DFT results

With r2SCAN+rVV10, we obtain for Mg substituting for Bi (site 1 of 3) in HfZr3Bi4 in Pmmn (1 in 16) a DOS near EF (about ±0.4 eV) of 0.557 states/eV per atom. With HSE06, we obtain for Lu5Si3 in P63/mcm a DOS near EF (about ±0.4 eV) of 0.378 states/eV per atom. With LDA, we obtain for trigonal Ti₄CuNiAl₆ intermetallic in P3̄m1 a net magnetic moment μ of 0.00 Bohr magnetons per atom. With r2SCAN, we obtain for the (110) facet of tetragonal Ca₄ZnAl intermetallic in P4/mmm (10.4 Å slab) (remark: doubtful) a DOS near EF (about ±0.2 eV) of 0.750 states/eV per atom. Calculations on the (001) facet of huanzalaite (magnesium tungsten oxide) (9.9 Å slab) with PBEsol yield a valence band maximum below the vacuum level of 7.19 eV. With r2SCAN, we obtain for trigonal Al₃GaN₂P₂ in P3m1 a ΔHf of -0.63 eV atom⁻¹. Calculations on a Co_Mg center in B1 magnesium selenide (site fraction 1/27) with r2SCAN yield a unit cell dimension a of 5.463 Å, an average distance from the dopant site to its 6 nearest neighbors of 2.668 Å and a ΔV/V (per-atom volumes) of -0.566 %. Calculations on InAl2 in P-3m1 with r2SCAN yield a unit cell dimension a of 3.021 Å and a c-axis length of 7.372 Å. Calculations on an O_S center in tetragonal ytterbium manganese sulfide Yb₂MnS₄ in I4₁/amd (site fraction 1/16) with PBEsol (remark: doubtful; 4f moments left out) yield a DOS near EF (about ±0.4 eV) of 0.010 states/eV per atom, a net μ_spin per cell of 20 Bohr magnetons and a DOS spin polarization near EF of 72.86 %. With r2SCAN, we obtain for orthorhombic hafnium aluminum silicide Hf₂AlSi₂ in Immm a DOS near EF (about ±0.2 eV) of 0.388 states/eV per atom. With HSEsol, we obtain for a Vac_C⁰ center (site 2 of 5) in monoclinic zirconium titanium molybdenum carbide Zr₃TiMoC₅ in Cm (30 atoms/cell) a DOS near EF (about ±0.4 eV) of 0.252 states/eV per atom. With N12-SX, we obtain for Mg3SSe2 in Cc (remark: doubtful) a hole eff. mass (directional harmonic avg.) of 0.658 m0.